Calculations on a (101̄1)-oriented surface of Y₂Pd₆B [R3̄m, No. 166] (slab thickness = 9.7 Å) with HSE yield an electron work function of 4.44 eV.

Calculations on a substitutional vanadium impurity at the Mn site in YMn₂Pd₉ [P4/mmm, No. 123] (1/4 substitution) with r²SCAN+rVV10 (remark: not the ground state) yield a N(E) within ~0.4 eV of EF of 0.774 states/eV per atom, a degree of spin polarisation around EF of 2.96 %, a M_tot per cell of 15.66 μ_B and a highest spin magnetic moment among all atomic sites of 4.314 μ_B.

Calculations on Sn substituting for Ta (site 1 of 2) in HfTa2MoC4 [I-4m2] (25% Sn) with GGA-PBEsol yield a N(E) within ~0.4 eV of EF of 0.331 states/eV per atom.

With GGA-PBEsol, we obtain for a (112̄0)-oriented surface of MgCdS₂ [R3m, No. 160] (slab thickness = 6.1 Å) a surface energy of 0.55 J m-2.

With SevenNet-l3i5 (machine-learned potential), we obtain for Al5GaP2As4 [C2] a bulk elastic modulus of 80 GPa.

With GGA-PBEsol, we obtain for an I_Te center in MgPd₅Te [P4/mmm, No. 123] (1/4 substitution) a substitutional energy of 1.22 eV.

With HISS, we obtain for a (100)-oriented surface of Ag₂TlAsS₄ [I222, No. 23] (slab thickness = 10.0 Å) (remark: doubtful: the cells may differ in a second way, such as a distortion that only some of them made, so their differences needn't come from the stated change) a computed direct gap Eg,dir of 2.626 eV.

Calculations on a neutral Sn_Sr center in SrSnSeTe [Pmm2, No. 25] (supercell of 32 atoms) with HISS yield a computed width of the largest electronic gap close to EF of 0.902 eV and a computed occupied-unoccupied gap of 0.902 eV.

Calculations on Pd₃Ge₄ [R3̄m, No. 166] with r²SCAN yield a lattice parameter a of 3.940 Å and a c lattice constant of 27.18 Å.

Calculations on the (100) surface of SrPdZnSn2 [P4/nmm] (6.8 Å film) with r²SCAN (remark: doubtful) yield a N(E) within ~0.2 eV of EF of 0.598 states/eV per atom.

Calculations on MgRuCoSi [F-43m] with PET-OMat-S (machine-learned potential) yield an atomic volume of 12.6 Å^3/atom.

With r²SCAN, we obtain for HfTiN₂ [P3̄m1, No. 164] a lattice parameter a of 3.105 Å, a c lattice constant of 15.15 Å, a crystal density of 10.01 g/cm³, a mean NN distance of 2.186 Å and a shortest interatomic distance of 2.150 Å.

Calculations on a Zn_Co center (site 2 of 3) in NbMoCo₄ [P6̄m2, No. 187] (1/24 substitution) with GGA-PBEsol (remark: doubtful: the cells may be in different spin or electronic states, so their differences needn't come from the stated change) yield a N(E) within ~0.4 eV of EF of 1.509 states/eV per atom.

With r²SCAN, we obtain for a neutral v_Se center (site 2 of 4) in Pb₆SnSe₄Te₃ [Cm, No. 8] (supercell of 42 atoms) an avg. 1NN radial relaxation around the defect (+ outward, − inward) of -0.082 Å and a largest displacement of a host atom of 0.377 Å.

With LDA, we obtain for Ca2OCl2 [P-3m1] a computed Eg of 4.02 eV.

Calculations on copper at the boron position (6-fold site) in magnesium tetraboride [Pnma] (substitution level 1/32) with GGA-PBEsol yield a substitutional energy of 2.78 eV.

With HSE, we obtain for NbW3S3Se5 [Pm] a N(E) within ~0.4 eV of EF of 0.178 states/eV per atom.

Calculations on a Mn_Si center in Zn₂SiO₄-II (1/4 substitution) with BEEF-vdW yield a M_tot per cell of 2.999 μ_B and a highest spin magnetic moment among all atomic sites of 2.593 μ_B.

With PET-OMat-S (machine-learned potential), we obtain for LaTlInBiSe₄ [P2/m, No. 10] a polycrystalline shear modulus in the Voigt-Reuss-Hill approximation of 16.71 GPa, a Hill-averaged Young's modulus of 43.03 GPa, a highest Gamma-point phonon wavenumber of the calculated cell of 145.7 cm^-1, an energy of mixing ΔE_mix (reference states: LaIn₂BiSe₄ and LaTl₂BiSe₄, both in space group P2/m) of 4.574 meV atom⁻¹, a νH of 0.288 and a polycrystalline P-wave velocity of 2.945 km/s.

With GGA-PBEsol, we obtain for Ta substituting for V (next to 2 Ti, 3 V and 9 W) in Ti2V5W5 [P3m1] (1 in 15) a N(E) within ~0.4 eV of EF of 1.177 states/eV per atom.

Calculations on SnGe [C2/m, No. 12] with GGA-PBEsol yield an atomic volume of 28.5 Å^3/atom.

With r²SCAN+D3(BJ), we obtain for a neutral Ir vacancy (site 2 of 3) in La2TiIr4Ge3 [P-4m2] (30-atom cell) a N(E) within ~0.4 eV of EF of 0.674 states/eV per atom.

With r²SCAN, we obtain for Ca₃Au₂Zn₂Sb₄ [P3̄m1, No. 164] a N(E) within ~0.4 eV of EF of 0.096 states/eV per atom.

With GGA-PBEsol, we obtain for Si substituting for In (site 1 of 2) in BaIn2O4 [P21/m] (1 in 8) a substitutional energy of -0.91 eV.

With r²SCAN, we obtain for In₁₂C₂P₃N [P1, No. 1] a N(E) within ~0.4 eV of EF of 0.245 states/eV per atom and an energy of mixing ΔE_mix (reference states: In₆CN₂ and In₆CP₂, both in space group C2/m) of 15.80 meV atom⁻¹.

Calculations on a (110)-oriented surface of D03 Ta₃W (slab thickness = 6.9 Å) with r²SCAN+SOC yield a N(E) within ~0.2 eV of EF of 1.145 states/eV per atom.

With r²SCAN, we obtain for a (010)-oriented surface of Y₆C₂N [C2/m, No. 12] (slab thickness = 5.3 Å) an electron work function of 2.95 eV.

Calculations on a (001)-oriented surface of YGe [I4₁/amd, No. 141] (slab thickness = 10.6 Å) with LDA (remark: doubtful: it includes the strain energy of another functional's geometry) yield a surface energy of 1.11 J m-2.

Calculations on a (0001) thin film of V₄Mo (film thickness ~9 Å, {111}-oriented with respect to the parent cubic axes) with LDA yield a N(E) within ~0.2 eV of EF of 1.515 states/eV per atom.

Calculations on chalcopyrite CdSnSb₂ with r²SCAN yield a crystal density of 5.631 g/cm³, a mean NN distance of 2.830 Å, a lattice parameter a of 6.567 Å, a c lattice constant of 12.98 Å and a mean Sb–neighbor distance (4 nearest neighbors) of 2.833 Å.

With r²SCAN, we obtain for the (100) surface of SrMg2PtIn [I4mm] (13.1 Å film) a N(E) within ~0.2 eV of EF of 0.507 states/eV per atom.

Calculations on a (101̄0)-oriented surface of Ca₂Cu₄SiGe [P3̄m1, No. 164] (slab thickness = 10.6 Å) with PBEsol+D3 yield an electron work function of 3.53 eV.